Calculated properties

| Crystal | Symmetry | Method | Remark | Formation energy from the elements [eV atom⁻¹] |
|---|---|---|---|---|
| LiAu$_2$Sn | Fm$\bar{3}$m | PET-OMat-S (machine-learned potential) | - | -0.40 |
| Pd$_2$RhAl | P4/mmm | r2SCAN+rVV10 | - | -0.50 |
| zinc blende beryllium telluride | - | DFT-r2SCAN | - | -0.47 |
| AgAlSO$_5$ | C2/c | r2SCAN+D3(BJ)-ATM | doubtful: it includes the strain energy of another functional's geometry | -1.75 |
| Cu2InAlS3Se | P1 | r2SCAN+D3(BJ)+SOC | - | -0.79 |
| CaWS$_4$ | I4$_1$/a | DFT-PBEsol | - | -0.90 |
| Sr$_4$O$_3$F$_2$ | C2/m | PBEsol+D3 | - | -3.43 |
| Hf$_4$NiCu | P4/mmm | BLYP | doubtful: it includes the strain energy of another functional's geometry | -0.25 |